compound & space group & theory & remark & ⟨v_F⟩ [10⁵ m/s] \\
\hline
AlPt & P4/mmm & AM05 & doubtful & 9.431 \\
hexagonal AlLuSn & No. 187 & SCAN & doubtful & 6.356 \\
hexagonal AgY & No. 194 & DFT (PBEsol) & doubtful & 3.903 \\
tetragonal RhSc2Zn & No. 123 & r²SCAN+rVV10 & doubtful & 4.350 \\